BiRhBr6 (space group C2), sheet, 2 layers by HSE06+D3 -> mean distance to the nearest neighbour 2.535 Å, height between the outermost atoms 9.410 Å, mean spacing of the layers 6.394 Å
ordered Ag3In0.5Al0.5 (11-20) surface (space group R-3, rhombohedral), 11.5 Å thick film by HSEsol -> density of states within about 0.2 eV of the Fermi level 0.230 states/eV per atom
Ta2WVS8 (space group P-6m2, hexagonal), Bi_{Ta} defect, 1-in-6 replacement by r²SCAN+D3(BJ) -> lattice constant a 3.298 Å, lattice constant c 24.46 Å, mean distance from the doped site to its 6 nearest neighbours 2.718 Å, change in volume per atom 2.981 %
Sr2Au3Ga (space group Pmm2, orthorhombic) by DFT-PBEsol -> volume 24.4 Å³/atom
FeIrCo4 (110) surface (space group Pmmm, orthorhombic), 4.1 Å thick film by HSEsol (remark: not the ground state; doubtful: it includes the strain energy of another functional's geometry) -> surface energy 2.38 J/m2
ordered YSi1.5Ge1.5 (space group C2/m, monoclinic) by WC (remark: doubtful: it includes the strain energy of another functional's geometry) -> formation energy -0.48 eV/atom
Ta2W2S7Te (space group P3m1, trigonal) by r²SCAN+D3(BJ)-ATM+SOC -> density of states within about 0.4 eV of the Fermi level 0.337 states/eV per atom
Au8In3 (space group C2/m, monoclinic), Cd_{In} defect (next to 11 Au and 1 In), 1-in-9 replacement by DFT-r2SCAN -> density of states within about 0.4 eV of the Fermi level 0.268 states/eV per atom
MnRuNiAl (space group F-43m, cubic), Vac_{Ni}^{0} defect, 32-atom supercell, elemental reference states by DFT-r2SCAN -> formation energy 2.37 eV
NbCo2Sn (space group Pmma), neutral Sn vacancy (14-fold site), 32-atom cell, from the pure elements by DFT-r2SCAN (remark: doubtful) -> formation energy 2.08 eV
InAl4As3Sb2 (space group Imm2, orthorhombic) by DFT-r2SCAN -> formation energy -0.41 eV/atom
η2-AlCu (space group C2/m, monoclinic), Vac_{Cu}^{0} defect (site 2 of 3), in the aluminum-rich limit, using a cell of 30 atoms by revTPSS (remark: doubtful: it includes the strain energy of another functional's geometry) -> formation energy 0.62 eV
Ta2Se (space group P4/nmm, tetragonal), Zr_{Ta} defect (14-fold site), 1-in-16 replacement by rev-vdW-DF2 -> substitution energy 0.08 eV
BaMnIrAs2 (space group I-4m2), (100) surface, 5.9 Å film by DFT-HSE06 (remark: not the ground state) -> work function 2.99 eV
CaPbTe2 (space group P4/mmm, tetragonal) by revTPSS -> calculated band gap 1.11 eV
TiNi4 (space group I4/m, tetragonal) by MS1 -> density of states within about 0.2 eV of the Fermi level 1.275 states/eV per atom